transition-state theory on optB88-vdW//r²SCAN+rVV10 gives the reaction AlEt3 → AlEt2* + Et* (AlEt3 = triethylaluminium) at a full inhibitor layer of aniline (bound by aniline → C6H6N* + ½ H2; 2.0 per nm²), less one molecule per cell, on bare W(110) (1.48 nm² cell, gas at 10 Pa) (remark: not checked against measurements; an unconfirmed saddle; with estimated vibrations) a log10 of the net rate per site in s⁻¹, ignoring competing reactions (150 °C) of 4.4, a log10 of the net rate per site in s⁻¹, ignoring competing reactions (250 °C) of 4.3 and a log10 of the net rate per site in s⁻¹, ignoring competing reactions (350 °C) of 4.1.
scalar-relativistic CCSD(T) predicts that an isolated system of one neutral carbon atom and one neutral oxygen atom (collision: head-on, energy: CM frame, electronic state: lowest found) (remark: not checked against measurements) has a distance of closest approach (at 1000 eV) of 0.2164 Å and a distance of closest approach (at 3000 eV) of 0.1175 Å.
PBE0-D3(BJ) gives gaseous FeCp2 a Fe-C distance (centre to ligand) of 2.038 Å, an intrinsic atomic orbital charge on the central Fe of 0.79 e and a Bader charge on the central Fe of 0.78 e.
CCSD(T)//ωB97X-D3(BJ) predicts that gaseous GaOI (name: iodooxogallium) (remark: not checked against measurements; probably a little low, as the bonds to iodine come out too short) has a vertical electron affinity of 0.82 eV and an anion vertical detachment energy of 2.70 eV.
B2GP-PLYP-D3(BJ)//ωB97X-D3(BJ) gives electron-impact cracking of GaBr2I gas to GaBrI⁺ + Br + 2e⁻ (remark: not checked against measurements) a thermochemical threshold energy at 0 K of 10.98 eV.
r²SCAN+rVV10 gives polar orthorhombic (Pca21) Hf0.5Zr0.5O2 with Sc on 6.25% of the cation sites and compensating vacancies on 1.56% of the O sites ((111) film with εxx = εyy = -1% in the film plane, one quasirandom Hf15Zr15Sc2O63 supercell, monodomain, index 1 for the long axis, index 3 for the polarization direction relative to fluorite) (remark: not checked against measurements) an elastic constant C11 of 404 GPa, an elastic constant C22 of 401 GPa, an elastic constant C33 of 398 GPa, an elastic constant C23 of 137 GPa, an elastic constant C13 of 128 GPa and an elastic constant C12 of 167 GPa.
r²SCAN + transition-state theory gives oxygen vacancy (V_O) in amorphous indium gallium zinc oxide with In:Ga:Zn = 4:1:1 (simulation cell of 174 atoms, sample ID 4) (remark: a learned potential made the glass; not checked against measurements; corrected for the glass's own relaxation) an activation energy of the defect's diffusivity (charge +2, 100 to 400 °C) of 1.18 eV and a log10 of the diffusivity's Arrhenius prefactor in cm²/s (charge +2, 100 to 400 °C) of -0.9.
LDA on r²SCAN+rVV10 geometries predicts that an antipolar o-HfO2 (211) film (Pbca, freestanding, 5 cation layers thick) (ε∥ = -3% (biaxial), both faces clean, (hkl) in the 10.0 × 5.2 × 5.0 Å setting) (remark: not checked against measurements) has a surface energy (mean of both faces, relative to the equally strained crystal) of 1.39 J/m², an energy relative to the bulk monoclinic (P21/c) phase without strain of 438.9 meV per cation, an energy of the equally strained crystal that it was cut from relative to the bulk monoclinic (P21/c) phase without strain of 74.8 meV per cation and a magnitude of the difference between its faces' vacuum levels of 0.00 eV.
r²SCAN ΔSCF on r²SCAN+rVV10 geometries gives a surface Cu atom (bonded to 9 Cu, and to 2 C of the adsorbate; level with the adsorbate-free surface's top heavy atom) beside intact adsorbed hexafluorobutadiene on clean Cu(111) (adsorbate coverage of 1.14 per nm²) (remark: its lab check passed, but had no case like this) a core-level Cu 2p3/2 binding energy (from the Fermi level, calibrated to one measured line) of 932.70 eV, a core-level Cu 2p3/2 binding-energy shift (relative to the substrate's own line) of -0.10 eV, an initial-state part of the Cu 2p3/2 shift (relative to the substrate's own line) of -0.21 eV and a final-state (screening) part of the Cu 2p3/2 shift (relative to the substrate's own line) of 0.11 eV.
PBEsol + Landauer transport gives Mn at the [1-10]-tilt Σ11 (113) symmetric grain boundary in fcc Ir (dopant on Ir site, 2.72 dopant atoms/nm²) (remark: the same calculation in r2SCAN missed its lab check on pure metals' clean boundaries; what a magnetic solute adds depends strongly on the functional; may not be converged) a specific resistance added to the clean boundary's of 0.085 fΩ m², a specific resistance of 0.364 fΩ m², a mean electron reflection probability of 42.7 % and a Landauer conductance per area of 1.174 ×10¹⁵ S/m².
LAK on r²SCAN geometries gives an O atom (bonded to 2 In and 2 Zn at 1.92 to 2.59 Å) in In-Zn-O in the amorphous phase (In:Zn at. ratio 1:2) (quenched sample no. 2, free of defects) (remark: such values missed their lab check; a learned potential made the glass) a quadrupole coupling C_Q of ¹⁷O of 1.85 MHz.
scalar-relativistic r²SCAN predicts that an isolated system of one neutral rhodium atom and one neutral indium atom (in the lowest electronic state located) has a highest occupied orbital energy (1.4 Å apart) of -4.00 eV, a highest occupied orbital energy (1.5 Å apart) of -3.93 eV, a highest occupied orbital energy (1.6 Å apart) of -3.98 eV, a highest occupied orbital energy (1.8 Å apart) of -3.82 eV, a highest occupied orbital energy (2 Å apart) of -3.99 eV and a highest occupied orbital energy (2.2 Å apart) of -4.24 eV.
HSE06 hybrid DFT predicts that intact In–O bond near the amorphous Al2O3/amorphous InGaZnO4 interface (2.0 Å into the amorphous InGaZnO4 from interface 1, total charge 0, reaction: In-O + NH3 → In-NH2 + H-O) (remark: one path at one site in one model; the bonds that change differ from those named; an end point may not be fully relaxed; more than one step, with one saddle converged; not checked against measurements) has an energy of the transition state relative to the neutral site alone and NH3 in the gas of 1.24 eV.
harmonic transition-state theory on RPBE//rev-vdW-DF2 gives the cleavage of one H atom from adsorbed CH2CCHC(CH2)OH to form CH2CCHC(CH2)O* and H* on the Sc/Si termination of ScSi(010) (axes chosen so that c < a < b) a log10 of the forward rate constant in s⁻¹ (200 °C) of 9.0, a log10 of the forward rate constant in s⁻¹ (300 °C) of 9.7, a log10 of the forward rate constant in s⁻¹ (400 °C) of 10.1, a log10 of the backward rate constant in s⁻¹ (300 °C, per site at unit coverages) of -0.9 and a log10 of the reaction probability per collision from the gas (300 °C) of 0.0.
DFT-LDA gives a B1-MgO/B1-BeO (111) superlattice (repeating sequence of 2 then 1 cation planes, unstressed cell) (remark: not checked against measurements; the rock-salt cell is probably only metastable; the rock-salt cell is far from its ideal form) an energy relative to 0.667 rock-salt MgO + 0.333 wurtzite BeO of 367.9 meV per formula unit.
DFT (PBEsol) gives wurtzite Ga0.75Sc0.25N with 16.7% Y on the cation sublattice (zero external stress, random alloy modelled by one Ga28Sc12Y8N48 SQS) (remark: not checked against measurements) a longitudinal sound speed along c at open circuit of 6.40 km/s.
B2GP-PLYP-D3(BJ)//ωB97X-D3(BJ) predicts that the gas-phase dipolar dissociation e⁻ + SnCl4(OH2) → SnCl4⁻ + H2O⁺ + e⁻ (remark: not checked against measurements) has a thermochemical threshold energy at 0 K of 10.27 eV.
HSE06 hybrid DFT predicts that intact Si–Si bond close to the Si4O5N2/Si(001) interface (0.1 Å into the amorphous Si4O5N2 from interface 2, total charge +1, reaction: Si-H-Si → Si-Si + H on a nearby anion) (remark: one path at one site in one model; an end point may not be fully relaxed; the path dips below its start; the products have a lower arrangement; not checked against measurements) has a reaction energy (final less initial state) of 0.02 eV.
a collision-limit estimate on r²SCAN-D4//PBE0-D3(BJ) predicts that the gas-phase reaction SF2 → SF + F (remark: not checked against measurements) has a log10 of an upper bound on the high-pressure rate constant in s⁻¹ (200 °C) of -24.3, a log10 of an upper bound on the high-pressure rate constant in s⁻¹ (300 °C) of -17.2 and a log10 of an upper bound on the high-pressure rate constant in s⁻¹ (400 °C) of -12.1.
HSE06 hybrid DFT predicts that Ge on C's site in 4H-SiC (P63mc) (on the 2b site with 4 Si neighbours at a mean 1.88 Å, with the pure elements as reservoirs) (remark: not checked against measurements) has a formation energy with Fermi level in mid gap of 4.60 eV, a most stable charge with Fermi level in mid gap of 0.00 e, a formation energy with Fermi level at valence band top (charge +2) of 4.18 eV, a formation energy with Fermi level at valence band top (charge +1) of 4.20 eV and a formation energy with Fermi level at valence band top (charge 0) of 4.60 eV.
HSE06 on r²SCAN geometries predicts that an O atom (bonded to 1 In, 1 Ga and 1 Zn at 1.83 to 2.17 Å) in low-density a-InGaZnO4 model with ρ = 4.75 g·cm⁻³ (quenched sample no. 7, free of defects) (remark: such values missed their lab check; a learned potential made the glass) has a quadrupole coupling C_Q of ¹⁷O of 3.74 MHz.
RPBE predicts that In at a substitutional site (In_Co) in hcp Co (P6_3/mmc) (remark: this method missed its lab check) has a lowest principal value of the elastic dipole (positive if it expands the crystal) of 10.9 eV, a middle principal value of the elastic dipole (positive if it expands the crystal) of 10.9 eV and a highest principal value of the elastic dipole (positive if it expands the crystal) of 11.9 eV.
ωB97M-V/C-PCM//B3LYP-D4 gives the oxidation of the Ge–Ge bond in the germanium cluster model Ge(GeH3)2(OH)–GeH3 by peracetic acid in aqueous solution (oxidation in a single elementary step, 1 molar etchant, 3 more waters included explicitly) (remark: this method missed its lab check; probably too high, as this functional overestimates saddles with a long O-O bond) a Gibbs energy of the transition state relative to the separated reactants (3 Ge-O bonds form, Ge-Ge breaks and O-O breaks, 25 °C) of 135.3 kJ/mol.
PBE0-D3(BJ) predicts that the gas-phase reaction SiH2(NEt2)2 → SiH3(NEt2) + EtN=CHMe (remark: not checked against measurements) has a reaction enthalpy at 298 K of 149.0 kJ/mol and a reaction entropy at 298 K and 1 bar of 197 J/(mol K).
r²SCAN+rVV10 gives Mg at an interstitial site (Mg_i) in 2H-MoS2 (P6_3/mmc) a Bader charge of the Mg atom (defect charge +2) of 1.71 e, a Bader charge of the Mg atom (defect charge +1) of 1.67 e and a Bader charge of the Mg atom (defect charge 0) of 1.65 e.
HISS gives a Hg atom occupying a Si lattice site (Hg_Si) in α-quartz O2Si (spin magnetic moments of 1 and 0 μB in charge states +1 and 0, respectively) (remark: it has rearranged away from the named sites; the same atoms are lower as another defect; such values missed their lab check) an emission width at 0 K (electron capture at charge +1) of 0.61 eV.
LDA on r²SCAN+rVV10 geometries gives a shorted capacitor of polar (Pca21) Hf0.5Zr0.5O2 (111) between Ru(0001) electrodes (6 cation planes thick, ordered alloy, hcp Ru strained to fit the film, abrupt single-domain model, polarization counted from cubic fluorite, polarized from bottom to top, with one O vacancy in the outermost layer at the top interface, one per 45 Å², neutral cell) (remark: not checked against measurements) a vacancy formation energy (relative to O2 at 0 K, uncorrected) of 4.21 eV.
RPBE predicts that a W adatom on Mo(110) (before reaction with the surface) (remark: the same calculation in r2SCAN+rVV10 missed its lab check) has a binding energy against the free atom (positive if bound) of 6.09 eV.
binary-encounter-Bethe (BEB) theory on Hartree-Fock orbitals with an ωB97M-V threshold gives gaseous InI (name: indium monoiodide) (remark: not checked against measurements) a peak total electron-impact ionization cross section of 10.1 Å² and an electron energy at the peak of the ionization cross section of 54 eV.
r2SCAN meta-GGA gives a Zn atom (bonded to 4 O; 3.74 Å from the defect) at interstitial H (charge +1; as a hydroxyl; nearest metals Zn at 2.3 Å, In at 2.6 Å, In at 2.7 Å, In at 2.8 Å and In at 2.9 Å) in In-Ga-Zn oxide (amorphous, 5:1:3 metal atomic ratio) (remark: such values missed their lab check; a learned potential made the glass; the sign means little, as η is near 1) a quadrupole coupling C_Q of ⁶⁷Zn of -23.8 MHz and a field-gradient asymmetry η of 1.
r²SCAN on r²SCAN+rVV10 geometries gives Al impurity replacing Hf at the 180° DW on (100) in the polar o-phase (Pca2_1) of HfO2 (with the tetragonal pattern reversed and the polar layers in register, charge -1, defect at (0, 0, 0) of the non-polar parent's cell, one defect per 51 Å² of wall, wall moving with oxygen crossing the cation plane) (remark: not checked against measurements; the wall slides freely from some places; uncorrected for its images' field, which can attract the wall) a highest overall climb for the wall to pass the defect (easier direction) of 0.366 eV and a highest overall climb for the wall to pass the defect (harder direction) of 0.523 eV.
r²SCAN+rVV10 gives an NbOI2-type monolayer of NbOCl2 (at +4% strain along the metal-oxygen chain axis with the other axis held, relaxed from a polar start) (remark: this method missed its lab check) a polar displacement of the metals along the metal-oxygen chain axis of 0.236 Å.